Formula; Symmetry; System; Functional; Remark; Result
InAlGa2O6; R3; -; GGA-PBEsol; -; "ρ 6.168 g cm⁻³; mean nearest-neighbour (NN) spacing 1.937 Å; unit cell dimension a 5.078 Å; unit-cell parameter c 13.64 Å; avg. distance from Ga to its 6 NNs 2.022 Å; avg. distance from Al to its 6 NNs 1.932 Å"
ordered Si0.5Sn0.5O2; Cmmm; -; GGA-PBE; -; volume 10.2 Å^3/atom
Sn1 Te8 Ti2 Zr1; P2/m; In_Sn, 1 in 4; r²SCAN+rVV10; -; electronic density of states near the Fermi level (within about 0.4 eV) 0.421 states/eV per atom
hydrophilite (calcium chloride); -; (001)-oriented surface, 6.2 Å film; rSCAN; -; IP 6.88 eV
(010) Al2 As1 In2 N3 surface; Cm; 8.8 Å film; GGA-PBEsol; -; CBM depth below vacuum 4.45 eV
(010) ordered Sn0.5Ge0.5O2 surface; Cmmm; 6.6 Å film; GGA-PBEsol; -; IP 7.72 eV
Sn4SSe2Te; Pmmm; -; LAK; -; heat of formation -0.26 eV per atom
In2CdSnO4; Pmm2; neutral In-on-Sn antisite, 32-atom cell, from the pure elements; PET-OMAD-S (machine-learned potential); -; formation energy 0.05 eV
Cs2 Se3; Cmc21; -; GGA-PBE; -; harmonic average of the effective mass of holes over crystal directions 2.605 m₀
ordered Zr0.5Ti0.5O2; Pmn21; -; GGA-PBEsol; -; volume 18.7 Å^3/atom
(100) Al4 Ta1 Ti1 surface; P2/m; 18.1 Å film; GGA-PBE; -; work function Φ 4.11 eV
Hf1 O8 Sn1 Zr2; P-1; -; GGA-PBE; -; CBM effective mass 0.53 m₀
ordered InSe0.75S0.25; Pm; two-dimensional crystal, 2 layers; PBE+D3(BJ); doubtful; IP 5.67 eV
ordered Sc0.5In0.5N; C2/m; -; GGA-PBE; -; harmonic average of the effective mass of holes over crystal directions 0.724 m₀
W2MoSi6; C2/m; (100) surface, 7.8 Å film; r²SCAN; -; surface energy γ 2.56 J/m2
B4 C4 Lu1 Y1; P4/m; neutral Y_Lu, 40-atom cell, from the pure elements; GGA-PBEsol; -; formation energy -0.31 eV